* 2L-MnBr2: r²SCAN+rVV10 work of separation 0.195 J/m^2, shear-mode force constant per unit area 9.68 GPa/nm, van der Waals gap (nucleus to nucleus) 3.24 angstrom
* AlAs1−xPx (x = 0.8125)/AlxGa1−xP (x = 0.1875) heterojunction, coherently strained to (001)-oriented GaP: HSE06 + spin-orbit coupling conduction band offset Ec(Al0.1875Ga0.8125P) − Ec(AlAs0.1875P0.8125) 0.516 eV, valence band offset Ev(AlAs0.1875P0.8125) − Ev(Al0.1875Ga0.8125P) -0.313 eV, theoretical energy gap of AlAs0.1875P0.8125 2.03 eV, theoretical energy gap of Al0.1875Ga0.8125P 2.23 eV
* WC(10-11) [P-6m2] covered by Cu3Au(100) [Pm-3m]: r²SCAN+rVV10 work of separation 3.72 J/m^2, minimum distance across the interface d_min 2.05 angstrom, work function of Cu3Au minus that of WC 0.354 eV
* YNiSb(110) [F-43m] covered by Pt(100) [Fm-3m], coincidence cell 3: r²SCAN+rVV10 (remark: this method failed a lab check: work of separation) work of separation 3.62 J/m^2
* Sr2TiO4(001) [I4/mmm] covered by SrWO4(001) [I41/a]: r²SCAN+rVV10 work of separation 0.941 J/m^2, minimum distance across the interface d_min 2.11 angstrom, interface dipole 2.78 eV
* Ba2SnO4(001) [I4/mmm] with a SrP(10-10) [P-62m] overlayer: r²SCAN+rVV10 with HSE06 band edges valence band offset Ev(SrP) − Ev(Ba2SnO4) 2.86 eV, conduction band offset Ec(SrP) − Ec(Ba2SnO4) -0.424 eV
* BN(0001) [P63/mmc] with a BaPdS2(010) [Cmcm] overlayer: r²SCAN+rVV10 with HSE06 band edges valence band offset Ev(BaPdS2) − Ev(BN) 2.70 eV, conduction band offset Ec(BaPdS2) − Ec(BN) -1.62 eV
* SrZn2P2(0001) [P-3m1] covered by Ag(100) [Fm-3m]: r²SCAN+rVV10 minimum distance across the interface d_min 2.55 angstrom, interface dipole 0.168 eV
* Mg2PN3(100) [Cmc21] covered by MgO2H2(0001) [P-3m1]: r²SCAN+rVV10 work of separation 1.17 J/m^2, minimum distance across the interface d_min 1.02 angstrom, interface dipole -1.88 eV
* Ibam SiSe2(010) on F-43m ZnSe(110): r²SCAN+rVV10 with HSE06 band edges valence band offset Ev(SiSe2) − Ev(ZnSe) -0.127 eV, conduction band offset Ec(SiSe2) − Ec(ZnSe) 0.188 eV
* TaC(100) [Fm-3m] covered by ZrRu(110) [Pm-3m]: r²SCAN+rVV10 work of separation 3.43 J/m^2, minimum distance across the interface d_min 2.21 angstrom, work function of ZrRu minus that of TaC 0.639 eV
* BeTe(111)A [F-43m] covered by La3TaO7(110) [Cmcm], coincidence cell 3: r²SCAN+rVV10 work of separation 1.73 J/m^2, minimum distance across the interface d_min 1.52 angstrom, interface dipole -2.83 eV
* PbSe(100) [Fm-3m] covered by Ge(100) [Fd-3m]: r²SCAN+rVV10 work of separation 0.776 J/m^2, minimum distance across the interface d_min 2.44 angstrom, interface dipole 0.158 eV
* CuGaO2(11-20) [R-3m] covered by SrZnO2(001) [Pnma]: r²SCAN+rVV10 work of separation 1.29 J/m^2, minimum distance across the interface d_min 1.93 angstrom, interface dipole -0.607 eV
* HfO2(110) [Fm-3m] covered by PtCoO2(01-12) [R-3m]: r²SCAN+rVV10 (remark: this method failed a lab check: work of separation) work of separation 1.55 J/m^2
* Al2O3(11-23) [R-3c] covered by CdP2(100) [Pna21]: r²SCAN+rVV10 work of separation 0.979 J/m^2, minimum distance across the interface d_min 2.24 angstrom, interface dipole 0.370 eV
* R-3m Bi2Se3(0001) on Immm CsS(101): r²SCAN+rVV10 with HSE06 band edges valence band offset Ev(Bi2Se3) − Ev(CsS) -0.646 eV, conduction band offset Ec(Bi2Se3) − Ec(CsS) -3.13 eV
* Na3OCl(100) [Pm-3m] with a CaS(100) [Fm-3m] overlayer: r²SCAN+rVV10 with HSE06 band edges valence band offset Ev(CaS) − Ev(Na3OCl) 0.925 eV, conduction band offset Ec(CaS) − Ec(Na3OCl) 0.659 eV
* Si(110) [Fd-3m] covered by Pd4Se(100) [P-421c], coincidence cell 2: r²SCAN+rVV10 minimum distance across the interface d_min 2.31 angstrom, interface dipole -0.134 eV
* ZrS3(001) [P21/m] covered by W2C(010) [Pbcn]: r²SCAN+rVV10 minimum distance across the interface d_min 2.25 angstrom, interface dipole -0.270 eV
* Pnma MoO3(100) on R-3m TlSbTe2(01-12): r²SCAN+rVV10 work of separation 0.308 J/m^2, minimum distance across the interface d_min 2.86 angstrom, interface dipole 1.61 eV
* CuGaSe2(101) [I-42d] covered by Zn3Mo2O9(001) [P21/m]: r²SCAN+rVV10 work of separation 0.528 J/m^2, minimum distance across the interface d_min 1.90 angstrom, interface dipole -0.732 eV
* AlAs(100) [F-43m] covered by ZnCr2O4(100) [Fd-3m], coincidence cell 2: r²SCAN+rVV10 work of separation 2.81 J/m^2, minimum distance across the interface d_min 1.77 angstrom, interface dipole 0.209 eV
* Co(0001) [P63/mmc] covered by Ti(0001) [P63/mmc]: r²SCAN+rVV10 minimum distance across the interface d_min 2.37 angstrom
* Ti3Al(20-21) [P63/mmc] covered by NbB(111) [Cmcm]: r²SCAN+rVV10 work of separation 4.40 J/m^2, minimum distance across the interface d_min 2.23 angstrom, work function of NbB minus that of Ti3Al 0.0312 eV
* MgTiO3(10-14) [R-3] with a BaZrO3(110) [Pm-3m] overlayer: r²SCAN+rVV10 with HSE06 band edges valence band offset Ev(BaZrO3) − Ev(MgTiO3) 0.882 eV, conduction band offset Ec(BaZrO3) − Ec(MgTiO3) 0.295 eV
* MoO3(100) [Pnma] with a Cu2SiSe3(010) [Cc] overlayer: r²SCAN+rVV10 with HSE06 band edges valence band offset Ev(Cu2SiSe3) − Ev(MoO3) 2.47 eV, conduction band offset Ec(Cu2SiSe3) − Ec(MoO3) 0.685 eV
* Pb2ZrTiO6(110) [I4mm] [perovskite (100)] with a Ge(100) [Fd-3m] overlayer: r²SCAN+rVV10 with HSE06 band edges valence band offset Ev(Ge) − Ev(Pb2ZrTiO6) 2.95 eV
* KNdTe2(0001) [R-3m] with an AgCuS(100) [Cmcm] overlayer: r²SCAN+rVV10 with HSE06 band edges (remark: 4f levels left out) valence band offset Ev(AgCuS) − Ev(KNdTe2) -0.774 eV, conduction band offset Ec(AgCuS) − Ec(KNdTe2) -1.23 eV
* P-3m1 Pr2O2Se(0001) on R-3c Al2O3(0001): r²SCAN+rVV10 with HSE06 band edges (remark: 4f levels left out) valence band offset Ev(Pr2O2Se) − Ev(Al2O3) 2.02 eV, conduction band offset Ec(Pr2O2Se) − Ec(Al2O3) -3.17 eV
* ZnO(11-20) [P63mc] covered by AgGaTe2(101) [I-42d]: r²SCAN+rVV10 work of separation 0.642 J/m^2, minimum distance across the interface d_min 1.92 angstrom, interface dipole -0.378 eV
* Au(111) [Fm-3m] covered by CuAu3(111) [Pm-3m]: r²SCAN+rVV10 work of separation 2.59 J/m^2, minimum distance across the interface d_min 2.78 angstrom, work function of CuAu3 minus that of Au -0.113 eV